Computed values

Formula  Space group  Functional  Shear modulus of elasticity [GPa]  Modulus of elasticity in tension [GPa]
Bi$_2$CoHf$_6$  P$\bar{6}$2m, no. 189  DFT-r2SCAN  67  169
Zn$_2$Zr$_4$O  C2/m, no. 12  DFT-r2SCAN  72  182